[r2SCAN+rVV10] bare (100) face of TiN, reaction [C2H5O]* + Ru(dmbd)(CO)3 → [C2H5O]Ru(dmbd)(CO)2* + CO (Ru(dmbd)(CO)3 = tricarbonyl(2,3-dimethylbutadiene)ruthenium) at a full inhibitor layer of ethanol (bound by EtOH → C2H5O* + ½ H2; 6.7 per nm²), 1.78 nm² surface unit cell (remark: not checked against measurements; from a constrained structure, not a true saddle): transition-state energy (relative to the separated reactants) = 4.90 eV, activation barrier (from the adsorbed state) = 5.34 eV
[transition-state theory on rev-vdW-DF2//r2SCAN+rVV10] bare NiSi(010) slab cut from the Pnma cell with b as its shortest edge, reaction H2 → H* + H*, cell footprint 1.13 nm², gas pressure set to 10 Pa (remark: r2SCAN+rVV10 missed its lab check on barriers; the slab has a lower form): Arrhenius activation energy of the reaction from the adsorbed state (250 °C) = 0.33 eV, log10 of the rate constant of the reaction from the adsorbed state in s⁻¹ (250 °C) = 9.7, log10 of the reverse rate constant in s⁻¹ (250 °C) = 11.5, log10 of the reaction probability per collision (250 °C) = -4.5
[DD-RSH-CAM] CuAu-ordered Ga0.5Al0.5As (space group P-4m2), point defect Zr_Ga, alloy with an ordered atomic arrangement (remark: less sure for a partly filled d or f shell; a charge may not be stable; this method missed its lab check): transition level above valence band (0/-1) = 2.00 eV, transition level below conduction band (0/-1) = 0.03 eV
[ωB97X-D3(BJ)] gaseous InMe2(NHtBu)⁻, doublet, anion of: (tert-butylamido)dimethylindium: In-C distance (center to ligand) = 2.221 Å, In-N distance = 2.148 Å, C-In-C angle = 111 degrees, smallest C-In-N angle = 101 degrees, largest C-In-N angle = 108 degrees
[a collision-limit estimate on r2SCAN-D4//PBE0-D3(BJ)] gas-phase reaction SbCl2(NHtBu) → SbCl2 + NHtBu (remark: not checked against measurements): log10 of an upper bound on the high-pressure rate constant in s⁻¹ (200 °C) = -7.3, log10 of an upper bound on the high-pressure rate constant in s⁻¹ (300 °C) = -2.6, log10 of an upper bound on the high-pressure rate constant in s⁻¹ (400 °C) = 0.8
[scalar-relativistic r2SCAN] isolated P⁰–Mn⁰ atom pair, lowest state found, E(AB) − E(A) − E(B) (remark: not checked against measurements): interaction energy (0.2 Å apart) = 7228.2 eV, interaction energy (0.25 Å apart) = 4628.0 eV, interaction energy (0.3 Å apart) = 3037.0 eV, interaction energy (0.35 Å apart) = 2056.9 eV, interaction energy (0.4 Å apart) = 1445.1 eV, interaction energy (0.45 Å apart) = 1045.2 eV
[HISS + transition-state theory with r2SCAN prefactors] interstitial H in amorphous In-Ga-Zn oxide (In:Ga:Zn = 2:1:1), 171-atom sample no. 4 (remark: a learned potential made the glass; the activation energy is too high, to judge by measurements): log10 of the defect's diffusivity in cm²/s (charge +1, at 100 °C) = -17.7, log10 of the defect's diffusivity in cm²/s (charge +1, at 200 °C) = -14.5, log10 of the defect's diffusivity in cm²/s (charge +1, at 300 °C) = -12.5, log10 of the defect's diffusivity in cm²/s (charge +1, at 400 °C) = -11.0
[r2SCAN-D4/SMD//B3LYP-D4] cleavage of the Si–O bond by HF in water for the Si(OSiH3)(OH)2-OSiH3 cluster model of SiO2, 3 extra explicit H2O, [etchant] = 1 M, associative pathway (remark: this method missed its lab check; in ωB97M-V/SMD it lies below a neighboring minimum, so is no barrier from that side): Gibbs energy of the second transition state relative to the separated reactants (H transfer, 25 °C) = 35.0 kJ/mol
[r2SCAN ΔSCF on r2SCAN+rVV10 geometries] amorphous Si3N4 with 4.3 NH2 and 4.3 NH per nm², surface Si atom (bonded to 3 N, and to N of the adsorbate; 1.3 Å below the adsorbate-free surface's top heavy atom) beside intact adsorbed Ti(NMe2)4, coverage 0.86 per nm² (remark: its lab check passed, but had no case like this; one small patch, and a learned potential made the glass; the surface is metastable, as it has a lower form; partly dissociated, with a bond stretched by over 18%; a bond of the surface opens): core-level Si 2p3/2 binding energy (from the vacuum level of the adsorbate-free surface, calibrated to one measured line) = 105.96 eV, core-level Si 2p3/2 binding-energy shift (relative to the substrate's own line) = 0.73 eV, initial-state part of the Si 2p3/2 shift (relative to the substrate's own line) = 0.68 eV, final-state (screening) part of the Si 2p3/2 shift (relative to the substrate's own line) = 0.05 eV
[harmonic transition-state theory on r2SCAN+rVV10//rev-vdW-DF2] reaction Rh(cyclo[CCHCHCHCH])(C2H4)2* → Rh(C2H4)2* + cyclo[CCHCHCHCH]* on Si-terminated MnP-type RhSi(011) (axes b < a < c) (remark: the same calculation in rev-vdW-DF2 missed its lab check on barriers; the saddle has no imaginary mode on a rigid slab; the barrier may be too low, as DFT didn't follow the whole path): log10 of the forward rate constant in s⁻¹ (200 °C) = 2.3, log10 of the forward rate constant in s⁻¹ (300 °C) = 4.0, log10 of the forward rate constant in s⁻¹ (400 °C) = 5.3, log10 of the backward rate constant in s⁻¹ (300 °C, per site at unit coverages) = -0.1
[transition-state theory on HSE06-D3(BJ)//r2SCAN+rVV10] amorphous Al2O3 with 7.2 OH per nm², reaction O-H* + Si3H8 → O-SiH(SiH3)2* + H2, 1.11 nm² cell, gas at 10 Pa (remark: r2SCAN+rVV10 missed its lab check on sticking probabilities; a higher saddle may lie on the way; includes a surface proton's move; one patch of a glass that a learned potential made; other bonds change too; the slab has a lower form): Arrhenius activation energy of the reaction from the adsorbed state (250 °C) = 0.86 eV, log10 of the rate constant of the reaction from the adsorbed state in s⁻¹ (250 °C) = 3.1
[rev-vdW-DF2] reaction SiClOC(CH3)(CHC(CH3)(O))* → acac* + SiCl* on Sc/Si-terminated ScSi(010) (axes c < a < b), acac: acetylacetonate (remark: this method missed its lab check; the program warned about an electronic state; the path may rise further; only an estimate, as no saddle converged; further bonds break past the saddle): activation barrier from the adsorbed reactant = 0.00 eV